AgCuAl (P2_1/m, no. 11), (010) facet, thickness t = 11.0 Å; GGA-PBEsol; specific surface energy 1.1 J m-2
GaBi2 (I4/mmm, no. 139), (110) facet, thickness t = 13.2 Å; MACE-MPA-0 (machine-learned potential); specific surface energy 0.2 J m-2
SrAgIn2 (R-3m, no. 166), (11-20) facet, thickness t = 9.3 Å; DFT-LDA (remark: doubtful: it includes the strain energy of another functional's geometry); specific surface energy 0.8 J m-2
GaAl3N2P2 (Cm, no. 8), (010) facet, thickness t = 3.5 Å; PET-OMAD-S (machine-learned potential); specific surface energy 0.5 J m-2
Pd4Cu5 (I4/mmm, no. 139), (110) facet, thickness t = 22.6 Å; MEAM (force field); specific surface energy 1.4 J m-2
TaRu3Al2 (P4/mmm, no. 123), (110) facet, thickness t = 6.5 Å; PET-MAD-S 1.6 (machine-learned potential); specific surface energy 2.7 J m-2
Pt2Ni3Sn4 (P3m1, no. 156), (11-20) facet, thickness t = 4.2 Å; GGA-PBEsol; specific surface energy 1.2 J m-2
TiPt5 (Cmmm, no. 65), (100) facet, thickness t = 5.8 Å; r²SCAN; specific surface energy 2.3 J m-2
V3Cr3Ge2 (R32, no. 155), (10-10) facet, thickness t = 7.5 Å; GGA-PBEsol; specific surface energy 2.9 J m-2
Rh4Ni (Immm, no. 71), (001) facet, thickness t = 19.7 Å; MS0 (remark: doubtful: it includes the strain energy of another functional's geometry); specific surface energy 2.8 J m-2
K2TeBr4I2 (C2/m, no. 12), (001) facet, thickness t = 12.9 Å; r²SCAN+SOC (remark: doubtful: it includes the strain energy of another functional's geometry); specific surface energy 0.1 J m-2
FeF2 (C2/m, no. 12), (110) facet, thickness t = 3.7 Å; GGA-PBEsol (remark: not the ground state); specific surface energy 0.3 J m-2
La4CoBi2 (I4/mmm, no. 139), (100) facet, thickness t = 7.4 Å; HISS (remark: doubtful: it includes the strain energy of another functional's geometry); specific surface energy 0.8 J m-2
W2Co (I4/mcm, no. 140), (101) facet, thickness t = 11.1 Å; r²SCAN; specific surface energy 3.6 J m-2
Au2Sn (I4/mmm, no. 139), (101) facet, thickness t = 10.2 Å; PET-OMat-S (machine-learned potential); specific surface energy 0.6 J m-2
AgCd2GaSe4 (I-42m, no. 121), (100) facet, thickness t = 15.0 Å; MACE-MPA-0 (machine-learned potential); specific surface energy 0.5 J m-2